Computed values

Task: estimate the HSE06 on r²SCAN geometries result for an In atom (bonded to 5 O at 2.05 to 2.42 Å) in low-density amorphous InGaZnO4 (4.75 g/cm³) (defect-free, melt-quenched sample 7) (remark: such values missed their lab check, which had only other elements; a learned potential made the glass).
Answer: QCC C_Q for In-115 451 MHz

Q: What does DFT (r2SCAN) give for an In atom (bonded to 5 O; to 6 O without the defect; 2.49 Å from the defect) at an O vacancy (charge +2; the missing O was bonded to 3 In and 1 Ga; nearest metals In at 2.2 Å, Ga at 2.3 Å, In at 2.5 Å, In at 2.6 Å and Ga at 3.8 Å) in amorphous In-Ga oxide (In:Ga = 1:1) (remark: such values missed their lab check, which had only other elements; a learned potential made the glass)?
A: The QCC C_Q for In-115 is 331 MHz and the asymmetry parameter η of the electric field gradient tensor is 0.18.

Task: estimate the r²SCAN with semicore states result for an In atom (bonded to 6 O at 2.07 to 2.37 Å) in amorphous In2O3 (defect-free, quenched sample 2) (remark: such values missed their lab check, which had only other elements; a learned potential made the glass).
Answer: QCC C_Q for In-115 130 MHz

Task: estimate the DFT (r2SCAN) result for an In atom (bonded to 6 O at 2.11 to 2.52 Å) in amorphous In-Ga-Zn oxide (In:Ga:Zn = 2:1:3) (defect-free, quenched sample 1) (remark: such values missed their lab check, which had only other elements; a learned potential made the glass; the sign means little, as η is near 1).
Answer: QCC C_Q for In-115 -184 MHz and asymmetry parameter η of the electric field gradient tensor 0.95

Task: estimate the HSE06 on r²SCAN geometries result for an In atom (bonded to 5 O; 3.53 Å from the defect) at interstitial H (charge +1; as a hydroxyl; nearest metals In at 2.8 Å, Ga at 2.9 Å, In at 2.9 Å, In at 3.1 Å and In at 3.1 Å) in amorphous In-Ga-O with In:Ga = 3:1 (remark: such values missed their lab check, which had only other elements; a learned potential made the glass; includes a lasting rearrangement of the glass).
Answer: QCC C_Q for In-115 104 MHz

Q: What does DFT (r2SCAN) give for an In atom (bonded to 5 O and 1 H; to 6 O without the defect; 2.25 Å from the defect) at an O vacancy holding one H (charge +1; as H on metal; the missing O was bonded to 3 In and 1 Zn; nearest metals In at 2.0 Å, In at 2.2 Å, Zn at 2.3 Å, In at 2.4 Å and Zn at 3.2 Å) in amorphous In-Ga-Zn oxide (In:Ga:Zn = 4:1:1) (remark: such values missed their lab check, which had only other elements; a learned potential made the glass; the sign means little, as η is near 1)?
A: The QCC C_Q for In-115 is -248 MHz and the asymmetry parameter η of the electric field gradient tensor is 0.99.

Q: What does HSE06 on r²SCAN geometries give for an In atom (bonded to 5 O; to 6 O without the defect; 3.26 Å from the defect) at an O vacancy holding two H (charge 0; as two H on metals; the missing O was bonded to 3 In and 1 Zn; nearest metals In at 2.1 Å, Zn at 2.3 Å, In at 2.5 Å, In at 2.6 Å and Zn at 3.4 Å) in amorphous In-Ga-Zn-O (In:Ga:Zn = 1:1:2) (remark: such values missed their lab check, which had only other elements; a learned potential made the glass; includes a lasting rearrangement of the glass)?
A: The QCC C_Q for In-115 is -239 MHz.

Q: What does HSE06 on r²SCAN geometries give for an In atom (bonded to 5 O and 1 H; to 6 O without the defect; 2.05 Å from the defect) at an O vacancy holding one H (charge +1; as H on metal; the missing O was bonded to 3 In; nearest metals In at 2.0 Å, In at 2.2 Å, In at 2.2 Å, Ga at 3.0 Å and Zn at 3.1 Å) in amorphous In-Ga-Zn-O (In:Ga:Zn = 4:2:3) (remark: such values missed their lab check, which had only other elements; a learned potential made the glass)?
A: The QCC C_Q for In-115 is -308 MHz.